| compound | space group | system | method | remark | substitution energy E_sub [eV] |
|---|---|---|---|---|---|
| CsCl-type ScAl | - | Au at the Al position, site fraction 1/16 | SevenNet-0 (machine-learned potential) | - | -0.65 |
| TaMoN | P4/nmm, no. 129 | O at the N position, site fraction 1/8 | r²SCAN | - | -0.85 |
| rhombohedral SbI3 | R-3, no. 148 | Ge at the Sb position, -0.5% biaxial strain in the (0001) plane, 1/8 doping | LDA | doubtful: it includes the strain energy of another functional's geometry | 0.72 |
| ordered InAs0.5P0.5 | P-4m2, no. 115 | Sb at the As position, site fraction 1/8 | PBEsol+D3(BJ) | doubtful: it includes the strain energy of another functional's geometry | 0.52 |
| GeSi5 | P-1, no. 2 | C at the Ge position, site fraction 1/4 | GGA-PBE | doubtful | 1.71 |
| Bi3Te2Se | P3m1 | Cl substituting for Se (site 1 of 2), 1 in 6 | LDA | doubtful: it includes the strain energy of another functional's geometry | -0.32 |
| GeSi2C2Sn | I-4m2, no. 119 | As at the Sn position, site fraction 1/5 | MACE-MPA-0 (machine-learned potential) | doubtful: it relaxed to a cell whose proportions differ from the given one's by over 8% | 1.11 |
| Ba3HfTi2O9 | Pmm2 | Pb substituting for Ba (site 1 of 2), 1 in 6 | GGA-PBE | doubtful | 4.03 |
| fcc In | - | substitutional Ge dopant, site fraction 1/27 | PET-OMat-S (machine-learned potential) | - | 0.34 |
| PtCuAl4 | I422, no. 97 | Ru at the Pt position, site fraction 1/4 | GGA-PBEsol | - | 0.92 |
| In2Ga3PAs4 | Cm | Si substituting for Ga (site 2 of 3), 1 in 9 | LDA | doubtful: it includes the strain energy of another functional's geometry | 1.13 |
| Cd2ZnS2Se | P3m1, no. 156 | Ga at the Zn position, site fraction 1/4 | PET-OMat-S (machine-learned potential) | - | 0.81 |
| 4H-SiC | - | Al at the Si position (site 2 of 2), site fraction 1/16 | PBE+rVV10L | doubtful: it includes the strain energy of another functional's geometry | 1.69 |
| GaAlAsSb | R3m | Pb substituting for Al, 1 in 7 | GGA-PBEsol | - | 1.30 |
| TiSi4C5 | R3m | N substituting for C (site 2 of 5), 1 in 20 | SevenNet-0 (machine-learned potential) | - | -1.55 |
| MoVS3Se | P3m1, no. 156 | Sb at the Se position, site fraction 1/4 | SevenNet-0 (machine-learned potential) | doubtful: it includes the strain energy of another functional's geometry | 1.00 |
| In2GaAlO6 | P-6m2, no. 187 | Hg at the In position, site fraction 1/6 | GGA-PBEsol | doubtful: it includes the strain energy of another functional's geometry | 4.63 |
| SiS2 | - | Ga at the Si position in a sheet, site fraction 1/8 | PET-OMat-S (machine-learned potential) | - | 0.87 |
| Ga3NPAs | P3m1 | Se substituting for P, 1 in 4 | AM05 | doubtful: it includes the strain energy of another functional's geometry | -0.13 |
| rock-salt ScS | Fm-3m, no. 225 | P at the S position, site fraction 1/16 | GGA-PBEsol | - | 0.52 |
| ordered Sc0.75In0.25N | C2/m, no. 12 | Ga at the In position, site fraction 1/4 | SCAN | doubtful: it includes the strain energy of another functional's geometry | -0.27 |
| TiIrO4 | Cmmm, no. 65 | N at the O position (next to 1 Ir and 2 Ti), site fraction 1/16 | GGA-PBEsol | - | 3.36 |
| ordered InSe0.75S0.25 | P3m1, no. 156 | Si at the In position (site 3 of 4), site fraction 1/16 | MACE-MPA-0 (machine-learned potential) | doubtful: it includes the strain energy of another functional's geometry | 0.90 |
| ordered W0.5Mo0.5Te2 | P-6m2, no. 187 | Br at the Te position (next to 3 W), +1% biaxial strain in the (0001) plane, 1/16 doping | rev-vdW-DF2 | - | 0.20 |
| NbMoSe2Te2 | P-6m2, no. 187 | Ta at the Mo position, site fraction 1/4 | MACE-MPA-0 (machine-learned potential) | doubtful: it includes the strain energy of another functional's geometry | 0.31 |
| Sc2InGaO6 | R3 | Si substituting for Ga, 1 in 4 | r²SCAN | - | 0.31 |
| Ti2CSn MAX phase | P63/mmc | Sb substituting for Sn, under +1.6% of biaxial strain in the (0001) plane (on the ordered crystal's own axes), 1 in 8 | r2SCAN+D3(BJ)+SOC | doubtful: it includes the strain energy of another functional's geometry | 0.04 |
| InGaSeTe | P3m1, no. 156 | Si at the Ga position (next to 1 In and 3 Te), site fraction 1/8 | PET-OMat-S+D3(BJ) (machine-learned potential) | - | 1.11 |
| ordered Cd0.5Zn0.5O | P3m1, no. 156 | Ag at the Cd position, site fraction 1/9 | GGA-PBE | doubtful: it includes the strain energy of another functional's geometry | 2.78 |
| InGa2N3 | P63mc, no. 186 | Al at the Ga position (site 2 of 2), site fraction 1/12 | GGA-PBEsol | - | -1.65 |
| CuO | P42/mmc, no. 131 | Li at the Cu position, site fraction 1/16 | GGA-PBE | - | -2.13 |
| ordered MnS0.5Se0.5 | R-3m, no. 166 | I at the Se position, site fraction 1/7 | PET-OMat-S (machine-learned potential) | - | 1.04 |